Calculated properties

InAlP2 (P-4m2), Pb on In's site / r2SCAN with HSE06 band edges (remark: this method missed its lab check on levels) / E_ZPL (hole capture, initial charge 0) 1.43 eV / relaxation energy for hole capture in charge state 0 0.21 eV / average phonon energy for hole capture in charge state 0 37 meV / lower limit of the Huang-Rhys parameter for hole capture at q = 0 5.6 / classical hole capture barrier (q = 0) 1.79 eV / emission linewidth at room temperature for hole capture by the 0 charge state 0.26 eV
gaseous Mn(CF3)(CO)5, name: pentacarbonyl(trifluoromethyl)manganese / binary-encounter-Bethe (BEB) theory on Hartree-Fock orbitals with an ωB97M-V threshold (remark: not checked against measurements; its ionization threshold is unsure) / maximum total electron-impact ionization cross section 19.5 Å² / electron ionization (EI) cross-section peak energy 110 eV
polar orthorhombic (Pca21) HfO2 with La on 12.5% of the cation sites, Si on 6.25% of the cation sites and compensating vacancies on 3.12% of the O sites, stress-free, one quasi-random Hf26La4Si2O62 cell, single domain, axis 1 the long one and 3 along the polarization as counted from fluorite / r2SCAN+rVV10 (remark: not checked against measurements) / piezoelectric stress constant e33 -0.65 C/m2 / piezoelectric stress constant e31 -0.46 C/m2 / piezoelectric stress constant e32 -0.36 C/m2 / piezoelectric stress constant e15 0.55 C/m2 / piezoelectric stress constant e24 1.38 C/m2
titanium monosilicide (Pnma), P bound to the Ti vacancy, P next to 2 Si and 6 Ti, one Si atom moved from its own site to a site of Ti / PBEsol on rescaled r2SCAN geometries (remark: not checked against measurements) / interstitial P–vacancy binding energy without zero-point correction (positive = attractive) 2.94 eV / P–vacancy binding energy (relative to interstitial P, positive for attraction, with r2SCAN ZPE correction) 2.95 eV
a P vacancy near the interface of pseudomorphic In0.5Ga0.5P on GaAs(001), 0.7 Å into the In0.5Ga0.5P from interface 1, at a site bonded to 3 Ga + 1 In / HSE06 hybrid DFT (remark: one site in one model; not converged with the cell's size; this method missed its lab check) / U_eff (q = 0) 0.05 eV / U_eff (q = -1) 0.59 eV
Al vacancy close to the Al0.25Ga0.75N(0001)/Al2O3 interface, 3.4 Å into the Al0.25Ga0.75N from interface 1, the Ga face, (0001), of Al0.25Ga0.75N against Al2O3, at a site bonded to 4 N / TASK (remark: one site in one model; the defect moves or rebonds away from this site; a broken-symmetry spin state; the same calculation in HSE06 missed its lab check) / U_eff (q = +2) -0.94 eV / U_eff (q = +1) 0.34 eV
amorphous In-Ga-Zn oxide (In:Ga:Zn = 1:1:4), Ga atom (bonded to 4 O; 3.71 Å from the defect) at an O vacancy (charge 0; the missing O was bonded to 1 Ga and 2 Zn; nearest metals Ga at 1.5 Å, Zn at 1.7 Å, Zn at 2.2 Å, Zn at 3.1 Å and Zn at 3.2 Å) / r2SCAN meta-GGA (remark: not checked against measurements; a learned potential made the glass; with the core hole its sign may differ) / initial-state Ga 1s binding energy relative to the average for gallium in the defect-free film 0.29 eV / Ga 1s binding energy shift in the initial-state approximation, relative to the same atom without the defect 0.12 eV
freestanding (111)-oriented monoclinic HfO2 (P21/c) thin film with a thickness of 6 cation layers, bare, doped with 2 La for Hf and 1 O vacancy per 49 Å² cell, dopants in the outermost cation layer / PBEsol on r2SCAN+rVV10 geometries (remark: not checked against measurements) / E_sol (from h-La2O3, releasing m-HfO2) -0.735 eV per La / doping-induced shift of the dopant-side vacuum level relative to the far-side vacuum level -0.61 eV
baddeleyite (zirconium oxide), O_{i}–Nb_{Zr} complex, charge -2, spin 1/2, about C1 symmetry, nucleus: Nb with 8 O at 2.04 to 2.39 Å, part of the defect and with the most spin / PBEsol on HSE06 geometries (remark: transition-metal guests' couplings missed their lab check; the orbital term is left out, and may be large) / axial part (A∥ − A_iso)/2 of the niobium-93 hyperfine tensor 87.3 MHz
clean α-Al2O3(1-102) surface, intact adsorbed HfCl4, coverage 0.82 per nm² / r2SCAN on r2SCAN+rVV10 geometries / E_vac(with adsorbate) − E_vac(without adsorbate) 1.00 eV
vacancy on the Si site near the SiO2-on-4H-SiC(1-100) interface, 5.5 Å into the 4H-SiC from interface 1, at a site bonded to 4 C / HISS (remark: one site in one model; shallow levels aren't counted; the defect moves or rebonds away from this site) / lowest-formation-energy charge state with the Fermi level at the valence band edge of 4H-SiC 2 e / equilibrium charge state at EF = EC in 4H-SiC -3 e
gas-phase dissociation La(vinyl)3 → La(vinyl)2 + C2H3 / PBE0-D3(BJ)//ωB97X-D3(BJ) (remark: not checked against measurements) / ΔE_diss(0 K) 3.19 eV
amorphous indium-zinc oxide (1:5 In:Zn), Zn atom (bonded to 4 O; 3.85 Å from the defect) (the lower in coupling of 2 such) at two interstitial H from a split H2 (charge 0; as one H on metal and a hydroxyl; the metals nearest to either H are Zn at 1.6 Å, Zn at 2.4 Å, Zn at 2.5 Å, In at 2.6 Å and In at 2.7 Å) / r2SCAN meta-GGA (remark: such values missed their lab check; a learned potential made the glass; includes a lasting rearrangement of the glass) / ⁶⁷Zn quadrupolar coupling constant C_Q 19.2 MHz / asymmetry ηQ of the quadrupole coupling tensor 0.51
silicon nitride wet-etch step in which two HF molecules cleave the Si-N bond of the model cluster Si(NH2)2(OH)-N(SiH3)2 in water, 3 further explicit waters, etchant at 1 mol/L, its parts already together, associative path / ωB97M-V/SMD//B3LYP-D4 (remark: this method missed its lab check) / ΔG(separated reactants → adduct IM3) at 25 °C -111.8 kJ/mol / ΔG‡ of TS4 measured from the separated reactants at 25 °C (step with 2 H transfers) -39.1 kJ/mol / ΔG(separated reactants → adduct Int4) at 25 °C -40.2 kJ/mol / G(TS5) − G(separated reactants) for H transfer at 25 °C -32.2 kJ/mol / relative free energy ΔG of the adduct IM5 at 25 °C (separated reactants taken as zero) -45.2 kJ/mol / relative free energy of TS6 (Si-N scission, 25 °C, isolated reactants = 0) -41.0 kJ/mol
hexagonal boron nitride, Mg_{B}–Mg_{B} complex, at the measured lattice, charge 0 / r2SCAN meta-GGA / N Bader charge (one atom, 2.7 Å from the defect center) -1.51 e / B Bader charge (one atom, 3.2 Å from the defect center) 2.21 e / B Bader charge (one atom, 3.4 Å from the defect center) 2.22 e / average Bader charge of 2 N atoms 3.5 Å from the defect center -2.26 e / B Bader charge (one atom, 3.5 Å from the defect center) 2.21 e / B Bader charge (one atom, 3.6 Å from the defect center) 2.19 e
interstitial hydrogen beneath the stepped Rh(211) surface, 1.4 H atoms/nm², most stable site 2.15 to 4.3 Å deep / r2SCAN+rVV10 on rescaled rev-vdW-DF2 geometries (remark: the same calculation in rev-vdW-DF2 missed its lab check on pure metals; the slab may have a lower magnetic state) / energy relative to the H adatom 0.98 eV